Computed values

r²SCAN predicts that interstitial hydrogen near the interface between SiO2 and Si(110) (0.0 Å into the Si from interface 2, bonded to 1 O at charge +1, bonded to 1 Si at charge -1) (remark: one site in one model; shallow levels aren't counted; its depth differs with its charge) has a q(E_F = E_VBM), Si of 1 e and a stable charge state at the Si CBM of -1 e. r²SCAN gives Hf on the Si site in alpha-quartz SiO2 (space group P3_221) a QTAIM charge of the Hf atom with the defect in the 0 charge state of 2.68 e and a QTAIM charge of the Hf atom with the defect in the -2 charge state of 2.55 e. ωB97M-V//r²SCAN+rVV10 predicts that an inhibitor layer of butanethiol (bound by BuSH + F* → C4H9S* + HF) on amorphous HfO2 surface with 6.7 F atoms per nm² (1.19 nm² cell) (remark: r2SCAN+rVV10 missed its lab check on layers' densities and losses; one patch of a glass that a learned potential made; sensitive to the site; the slab has a lower form; this layer may not form) has a mean reaction energy of the molecules added between 0 and 0.8 per nm² of 0.00 eV, a mean reaction energy of the molecules added between 0.8 and 1.7 per nm² of 0.21 eV, a mean reaction energy of the molecules added between 1.7 and 2.5 per nm² of 0.13 eV and a mean reaction energy of the molecules added between 2.5 and 3.3 per nm² of 0.56 eV. HSE predicts that the N dopant at the O site of amorphous In-Ga-O with cation ratio In:Ga = 1:2 (remark: a learned potential made the glass; not checked against measurements, and a related check on crystals missed) has an RMS deviation of the O vacancy filling reaction energy from its site average (source ½N2, q = 0 unfilled and -1 filled, electron chemical potential at the CBM) of 0.71 eV and an RMS deviation of the O vacancy filling reaction energy from its site average (source ½N2, q = +2 unfilled and -1 filled, electron chemical potential at the CBM) of 0.88 eV. transition-state theory on rev-vdW-DF2//r²SCAN+rVV10 predicts that the reaction Mo(CO)6 → Mo(CO)5* + CO on Si0.5Ge0.5(100)(2×1) at 1 ML H coverage (one H on each dimer atom) (1.22 nm² cell, gas at 10 Pa) (remark: this method missed its lab check on sticking probabilities; one random arrangement of the alloy) has an E_a(from adsorbed state, 250 °C) in the Arrhenius rate law of 1.34 eV, a log10 of the rate constant from the adsorbed state in s⁻¹ at 250 °C of 0.8, a log10(k_rev/s⁻¹) at 250 °C of 5.1 and a log10 of the reactive sticking probability at 250 °C of -13.5. PBEsol ΔSCF on r²SCAN geometries gives a Zr atom (bonded to 4 O at 1.93 to 2.14 Å and 2 Pt at 2.78 to 2.93 Å; 2.3 Å into the amorphous ZrO2 from the electrode's outer plane) in a stack of amorphous ZrO2 sandwiched between two Pt(111) electrodes (remark: atoms' shifts narrowly missed their lab check; one small model of the interface; the oxide's binding energies are probably too high) a Zr 3d chemical shift with respect to ZrF4 vapour (solid's binding energy from the Fermi level, vapour's from the vacuum level) of -10.30 eV. optB88-vdW//rev-vdW-DF2 gives SiHI2 adspecies on the Si termination of tetragonal MoSi2(112) (remark: the same calculation in rev-vdW-DF2 missed its lab check; some starts fell apart, so it may be short-lived) an E_form (ref. HI(g), SiH4(g), H2(g)) of -2.77 eV. r²SCAN with HSE06 band edges gives Cd on the In site in rhombohedral ZnInGaO4 (space group R3m) (in the growth that favours it most, with chemical potentials relative to the elements of -1.54 eV for Cd and -2.98 eV for In) (remark: not checked against measurements) a formation energy (charge +1, Fermi level at VBM) of 2.66 eV, a formation energy (charge -1, Fermi level at VBM) of 2.80 eV and a formation energy with the Fermi level at midgap of 1.29 eV. PBEsol + dilute-defect thermodynamics predicts that LuSi (space group Cmcm) (0.2 at.% excess Lu) (remark: the same calculation in r2SCAN missed its lab check on diffusion in compounds; a lower path may exist) has a Q_eff (E_f + E_m) for diffusion via Si vacancies, ∥ a, 300 °C of 4.70 eV, a total effective activation energy Q_a for diffusion parallel to the a axis by the Si antisite/vacancy defect pair at 300 °C, sum of formation and migration terms of 11.59 eV and an effective diffusion activation energy parallel to a at 300 °C, divacancy mechanism, including formation and migration terms of 5.50 eV. ωB97M-V/SMD//B3LYP-D4 gives the second intermediate in the aqueous cleavage of the Ga-Sb bond of GaCl2(H2O)-SbH2 (a cluster model of GaSb) by HF (3 further explicit waters, etchant at 1 mol/L, a path on which the metal first binds the new group; at this point: with the bond whole and a new group other than water on the metal) a Wiberg index of the scissile Ga–Sb bond to the leaving group of 0.79, an IAO net charge q(Ga) of the central atom of 0.83 e, a q_IAO(leaving Sb) of 0.74 e and a WBI(Ga–F, new bond) of 0.52. HSE predicts that Si on the Sn site in tetragonal SnO (remark: this method missed its lab check) has a lowest charge state that is stable of 0.00 e. GGA-PBEsol predicts that vacancy-compensated Ca-doped Pca2₁ HfO2, Ca on 3.12% of cation sites and vacancies on 1.56% of O sites ((001) film at 0% biaxial strain, one quasi-random Hf31CaO63 cell, single domain, axis 1 the long one and 3 along the polarization as counted from fluorite) (remark: not checked against measurements) has an elastic stiffness constant C44 of 86 GPa, an elastic stiffness constant C55 of 84 GPa and an elastic stiffness constant C66 of 121 GPa. r²SCAN+rVV10 predicts that the etch step *MoBr3 + *Br → MoBr4(g) (the Mo is an adatom, and takes Br from the terrace) on Mo(110) with 0.9 Br/nm² on the terrace (1.12 nm² cell) (remark: not checked against measurements; the initial surface has a lower form) has a reaction energy to the most stable adsorbed product state found of 0.17 eV. BEEF-vdW on rescaled rev-vdW-DF2 geometries predicts that nitrogen incorporated at one Si lattice site 4.5 Å beneath the IrSi(011) surface (Si-terminated) (axes b < a < c, N relaxes off the site) (remark: the same calculation in rev-vdW-DF2 missed its lab check on pure metals) has a ΔE for host + NH3(g) → host with N in place of one Si + 3/2 H2(g) + Si(s) of 5.19 eV. r²SCAN+rVV10 predicts that bare Cu(111) following fluorine adsorption, 1.5 × 10¹⁴ cm⁻² F added (0.66 nm² cell) has an average Bader charge of added F at an fcc hollow site, bonded to 3 Cu of -0.72 e and a mean bonded F–Cu interatomic distance for added fluorine occupying an fcc hollow and attached to 3 Cu of 2.050 angstrom. LAK on r²SCAN geometries gives an H atom (no metal; nearest O at 2.77 and 2.83 Å; H at 0.766 Å) at an O vacancy holding two H (charge +1; as H2; the missing O was bonded to 2 In, 1 Ga and 1 Zn; nearest metals Ga at 2.0 Å, Zn at 2.6 Å, In at 2.8 Å, In at 3.1 Å and In at 3.6 Å) in amorphous In-Ga-Zn oxide (In:Ga:Zn = 3:2:1) (remark: a learned potential made the glass; it may ionize in a larger cell; this form is never the stable one in HSE06) an atomic s spin population ρ_s in the PAW sphere of -0.007 electrons. transition-state theory on PBEsol with r²SCAN+rVV10's prefactor predicts that a single In adatom on Ru(0001) (remark: the same calculation in r2SCAN+rVV10 missed its lab check on barriers; only a scale, as the barrier is under 3 kT) has a single-path hopping rate in the most favourable direction at 100 °C of 1.2e+11 s⁻¹, a single-path hopping rate in the most favourable direction at 250 °C of 2.3e+11 s⁻¹ and a single-path hopping rate in the most favourable direction at 400 °C of 3.4e+11 s⁻¹. HSE predicts that an O vacancy in α-Al2O3 (net spin 0 μB at charge +2 and 1 μB at charge +1) (remark: such energies were too low in their lab check) has a vertical PL energy, conduction band electron captured by the defect at q = +2 of 3.07 eV, an optical ionization energy (vertical) for electron detrapping from charge +1 of 6.19 eV, a classical (Franck-Condon) emission energy for radiative hole capture at charge +1 of 1.92 eV and a vertical photoionization energy for hole emission from charge state +2 of 5.04 eV. r²SCAN predicts that Ni-site Al at the commensurate NiAl(110)/3C-SiC(111) heterointerface, Si-terminated on the SiC side (most stable site, one antisite atom per 1.16 nm², matched at 10:14 surface cells, rotated by 10.9°, SiC strained by 1.4% and -0.6%) (remark: an idealized interface, with no sites tried inside the SiC) has a distance from the Al antisite atom to the nearest other Al atom of 2.56 angstrom, a smallest Al-Ni interatomic spacing involving the antisite atom of 2.59 angstrom, a smallest Al-Si interatomic spacing involving the antisite atom of 2.70 angstrom, a smallest Al-C interatomic spacing involving the antisite atom of 3.17 angstrom, a Hirshfeld-partitioned magnetic moment of the antisite Al of 0.00 μ_B and a Voronoi volume at the Al antisite site of 14.3 Å3. r²SCAN+rVV10 gives the reaction Cl* + H* → HCl(g) (recombinative desorption) at neighbouring atoms of two dimers in one row (Ge-Cl and Ge-H) on otherwise H-passivated Ge(001) 2×1 strained −3.0% in plane (2.41 nm² cell) (remark: the saddle may be that of another motion) a TS distance between the Cl and H atoms that become bonded of 1.29 angstrom, a R(Ge-H) in the transition-state geometry, bond broken of 4.10 angstrom, a R(Ge-Cl) in the transition-state geometry, bond broken of 2.86 angstrom and a minimum possible magnitude of the imaginary frequency at the saddle point of 134 cm-1. r²SCAN+rVV10 predicts that a (100)-oriented anatase TiO2/HfO2 superlattice (1 and 1 cation planes in turn, stress-free, space group P21/m) (remark: not checked against measurements) has an effective CN of Ti atoms of 5.7, a greatest distance of any Ti atom from its ideal site of 0.17 angstrom and a greatest distance of any O atom from its ideal site of 0.25 angstrom. PBE0-D3(BJ) gives the gas-phase reaction Nb(N(CH3)2)5 → NbH(N(CH3)2)4 + CH3NCH2 (remark: the same calculation in ωB97M-V missed its lab check on main-group barriers; the saddle lies below the separated products) a single-step activation enthalpy at 298 K of 156.3 kJ/mol and an entropy of activation at 298 K and 1 bar for a single step of 4 J/(mol K). HSE predicts that S on the O site in cubic Dy2O3 (space group Ia-3) (remark: a further charge may be stable) has a most positive thermodynamically stable charge state of 6 e and a lowest charge state that is stable of -1 e. r²SCAN+rVV10 predicts that the reaction Al(CH3)3(g) + H* → Al(CH3)2* + CH4(g) (exchange with a surface group; the two bonds swap partners) at a surface C atom on H-capped 4H-SiC(000-1) (0.98 nm² cell) has a change in the slab's outward dipole per supercell on going from the initial surface to the saddle point of -0.23 e Å and a change in outward dipole moment per cell from the pre-reaction to the post-reaction surface (any gaseous product removed) of -0.12 e Å.